According to DFT (r2SCAN), a neutral Hf monovacancy (VHf) in Hf2TiNi4Si4 (Immm) (periodic cell with 33 atoms) has a mean radial displacement of the defect's first coordination shell (positive outward) of -0.036 Å and a displacement d_max of the most displaced host atom of 0.127 Å. According to DFT (r2SCAN), neutral S on the Pb site (SPb) (next to 4 S and 2 Se) in Pb4S3Se (Cmmm) (periodic cell with 32 atoms) has a mean radial displacement of the defect's first coordination shell (positive outward) of 0.002 Å and a displacement d_max of the most displaced host atom of 0.325 Å. At the DFT (r2SCAN) level, a neutral K monovacancy (VK) in KNaMg2Bi2 (P4mm) (periodic cell with 24 atoms) shows a mean radial displacement of the defect's first coordination shell (positive outward) of -0.040 Å and a displacement d_max of the most displaced host atom of 0.192 Å. At the DFT (r2SCAN) level, neutral Si on the Cu site (SiCu) (next to 6 Cu and 6 Si) in Cu3Si2 (R-3m) (periodic cell with 35 atoms) shows a mean radial displacement of the defect's first coordination shell (positive outward) of 0.043 Å and a displacement d_max of the most displaced host atom of 0.075 Å. According to DFT (r2SCAN), a neutral La monovacancy (VLa) in LaNi2Al3 (P6/mmm) (periodic cell with 36 atoms) has a mean radial displacement of the defect's first coordination shell (positive outward) of -0.067 Å and a displacement d_max of the most displaced host atom of 0.193 Å. According to DFT (r2SCAN), a neutral Ta vacancy (site 1 of 3) in Ta5W3 (P4/mmm) (32-atom cell) has a mean radial displacement of the defect's first coordination shell (positive outward) of -0.041 Å and a displacement d_max of the most displaced host atom of 0.042 Å. At the DFT (r2SCAN) level, neutral Cr on the Cu site (CrCu) (next to 12 Cu) in CrCu7 (Fm-3m) (periodic cell with 32 atoms) shows a mean radial displacement of the defect's first coordination shell (positive outward) of 0.036 Å and a displacement d_max of the most displaced host atom of 0.036 Å. At the DFT (r2SCAN) level, a neutral Cu vacancy in SrCaCu2As2 (P-3m1) (24-atom cell) shows a mean radial displacement of the defect's first coordination shell (positive outward) of 0.013 Å and a displacement d_max of the most displaced host atom of 0.086 Å. At the DFT (r2SCAN) level, a neutral As monovacancy (VAs) (site 1 of 4) in Al3As2Sb (Pm) (periodic cell with 48 atoms) shows a mean radial displacement of the defect's first coordination shell (positive outward) of -0.169 Å and a displacement d_max of the most displaced host atom of 0.827 Å. According to DFT (r2SCAN), a neutral Sn monovacancy (VSn) in YAl4Sn (F-43m) (periodic cell with 48 atoms) has a mean radial displacement of the defect's first coordination shell (positive outward) of -0.013 Å and a displacement d_max of the most displaced host atom of 0.057 Å. According to DFT (r2SCAN), neutral Fe on the Mg site (FeMg) (site 2 of 2) in Mg2FeRh4Ge (P4/mmm) (periodic cell with 32 atoms) has a mean radial displacement of the defect's first coordination shell (positive outward) of -0.056 Å and a displacement d_max of the most displaced host atom of 0.057 Å. According to DFT (r2SCAN), neutral Pt on the Ni site (PtNi) (site 3 of 3) in PtNi3O6 (R3) (periodic cell with 40 atoms) has a mean radial displacement of the defect's first coordination shell (positive outward) of -0.023 Å and a displacement d_max of the most displaced host atom of 0.111 Å. According to DFT (r2SCAN), a neutral Mo vacancy (next to 6 N) in Ta2Mo2CN3 (P3m1) (32-atom cell) has a mean radial displacement of the defect's first coordination shell (positive outward) of 0.021 Å and a displacement d_max of the most displaced host atom of 0.158 Å. At the DFT (r2SCAN) level, a neutral Bi monovacancy (VBi) in MgCo2BiO6 (R3) (periodic cell with 40 atoms) shows a mean radial displacement of the defect's first coordination shell (positive outward) of 0.090 Å and a displacement d_max of the most displaced host atom of 0.300 Å. At the DFT (r2SCAN) level, neutral Mg on the Zn site (MgZn) (site 1 of 2) in MgZn3Si2O8 (C2) (periodic cell with 28 atoms) shows a mean radial displacement of the defect's first coordination shell (positive outward) of -0.006 Å and a displacement d_max of the most displaced host atom of 0.019 Å. According to DFT (r2SCAN), a neutral Mg monovacancy (VMg) (9-fold site) in Mg4Ga2N (I4_1/amd) (periodic cell with 28 atoms) has a mean radial displacement of the defect's first coordination shell (positive outward) of 0.104 Å and a displacement d_max of the most displaced host atom of 0.220 Å. According to DFT (r2SCAN), neutral Al on the Zn site (AlZn) in Y3Zn2Al3 (Cmcm) (periodic cell with 48 atoms) has a mean radial displacement of the defect's first coordination shell (positive outward) of 0.019 Å and a displacement d_max of the most displaced host atom of 0.052 Å. At the DFT (PBEsol) level, a neutral Fe monovacancy (VFe) (site 2 of 2) in Fe2Pt (Pnma) (periodic cell with 24 atoms) shows a mean radial displacement of the defect's first coordination shell (positive outward) of -0.021 Å and a displacement d_max of the most displaced host atom of 0.088 Å. According to r2SCAN+D3(BJ), a neutral S-on-Se antisite (site 2 of 3) in Ta2Mo2S5Se3 (P3m1) (48-atom cell) has a mean radial displacement of the defect's first coordination shell (positive outward) of -0.030 Å. At the DFT (r2SCAN) level, neutral Ba on the Zn site (BaZn) in Ba3ZnO4 (R-3c) (periodic cell with 32 atoms) shows a mean radial displacement of the defect's first coordination shell (positive outward) of 0.219 Å and a displacement d_max of the most displaced host atom of 0.298 Å. According to DFT (PBEsol), a neutral S monovacancy (VS) (site 4 of 4) in Ag2SbAlS4 (P1) (periodic cell with 32 atoms) has a mean radial displacement of the defect's first coordination shell (positive outward) of -0.619 Å and a displacement d_max of the most displaced host atom of 1.236 Å. At the DFT (r2SCAN) level, a neutral Zr monovacancy (VZr) in YZrSb (I4/mmm) (periodic cell with 30 atoms) shows a mean radial displacement of the defect's first coordination shell (positive outward) of -0.079 Å and a displacement d_max of the most displaced host atom of 0.213 Å. According to DFT (r2SCAN), a neutral Ca monovacancy (VCa) in Ca2RhNiGe2 (P-4m2) (periodic cell with 24 atoms) has a mean radial displacement of the defect's first coordination shell (positive outward) of -0.003 Å and a displacement d_max of the most displaced host atom of 0.172 Å. At the DFT (r2SCAN) level, a neutral Sr vacancy in SrIrSi (P4/nmm) (24-atom cell) shows a mean radial displacement of the defect's first coordination shell (positive outward) of -0.004 Å and a displacement d_max of the most displaced host atom of 0.035 Å.